First-principles data

Sc$_{4}$SbS$_{2}$ (Cmcm) / r2SCAN / wavelength (dip in reflectance): 420 nm / reflectance (dip in reflectance): 28 %
Ca2Pd4Sn3Sb (P-4m2) / r2SCAN / wavelength (dip in reflectance): 410 nm / reflectance (dip in reflectance): 31 %
Ba$_{5}$La$_{3}$Te$_{8}$ (R-3m) / r²SCAN+rVV10 / wavelength (dip in reflectance): 740 nm / reflectance (dip in reflectance): 7 %
Y$_{6}$Ag$_{5}$Ge (Cmmm) / r2SCAN / wavelength (dip in reflectance): 420 nm / reflectance (dip in reflectance): 36 %